Computed values

| formula | symmetry | theory | formation energy [eV per atom] |
|---|---|---|---|
| ZrNiAl | P-62m | PBE | -0.7 |